* trigonal Pu4Ru3Hg2 (P-3m1): GGA-PBE maximum local magnetic moment 5.32 μ_B, magnetic polarization J 1.15 T, absolute value of the spin polarization at EF 83 %, E(lowest non-FM order) − E(FM) 14 meV per magnetic atom